First-principles data

According to rev-vdW-DF2, the elementary step SiH2Cl2* → SiH2Cl* + Cl* on NiSi(111) (Ni/Si termination) precovered with 6.9 Cl nm⁻² (lateral cell area: 1.16 nm²) has a d_TS(Si-Cl), breaking bond of 2.62 Å, a transition-state imaginary-mode wavenumber with immobile slab atoms, sign dropped of 152 cm^-1, a q_Bader(ads) at the TS of -0.31 e and a zero-point vibrational energy correction to the forward reaction barrier of -0.01 eV.